compound	system	theory	remark	closest W-Rh separation at the solute atom [Å]	atoms-in-molecules (AIM) charge of the W solute atom [e]	tungsten solute atomic volume from Voronoi analysis [Å^3]
W at the coherent interface of Rh(111) with Ru(0001)	most stable site, one solute atom per 0.75 nm², matched at 1:1 surface cells, rotated by 0°, Ru strained by -0.6% and -0.6%	DFT-r2SCAN	an idealized interface, with no sites tried inside the Ru	2.65	1.16	13.5